r2SCAN+rVV10 run on Hf0.25Zr0.75O2 with the monoclinic P21/c crystal structure, 0 GPa, Zr24Hf8O64 quasirandom supercell, single configuration (remark: not checked against measurements) finished: relative energy (polar Pca2_1 phase = 0) = -36.4 meV per formula unit
HISS run on stack of La-doped HfO2/SiO2 on Si(001), interface 2, the first interface of SiO2 with HfO2 (remark: one small model of the interface; the same calculation in HSE06 missed its lab check) finished: ΔE_V, E_V(a-SiO2) − E_V(a-HfO2) = -1.50 eV, conduction band offset, E_C(a-HfO2) − E_C(a-SiO2) = -0.68 eV